Computed values

Co impurity at the (11-23) symmetric tilt boundary with [1-100] tilt axis in hexagonal close-packed Ru, X_Ru substitutional at the GB, distance to GB plane 0.6 Å, one X atom per 0.83 nm² by r2SCAN (remark: this method missed its lab check) -> segregation energy from a substitutional site in bulk Ru (negative if bound) -0.35 eV